Computed values

We ran HSE06+D3(BJ) on CTe2 (space group Pbcn) (at 0.5 GPa) and found that its volume per atom is 29 Å³/atom. When AlGa₂As₂P (space group P3m1) is calculated with PET-OMAD-S (machine-learned potential), the volume per atom is 22 Å³/atom.